Calculated properties

NiBeP in Pnma / r²SCAN / heat of formation -0.36 eV per atom
rhombohedral CdBi2S4 in R-3m / HSE06+D3 / volume 23.1 Å^3/atom